Computed values

Q: What does r²SCAN give for Dy2Er3S7 [C2/m, no. 12] (remark: 4f levels left out)?
A: The theoretical E_g is 0.00 eV.